Calculated properties

vdW-DF-cx run on beta-silicon nitride, P63/m symmetry prior to optimization finished: energy difference ΔE with respect to the I-43d phase = -59.83 meV/atom
GGA-PBE run on β-tin(IV) nitride (P63/m) finished: energy difference ΔE with respect to the I-43d phase = -23.22 meV/atom
PET-OMat-S (machine-learned potential) run on bcc gallium (Im-3m) finished: energy difference ΔE with respect to the I-43d phase = 8.04 meV/atom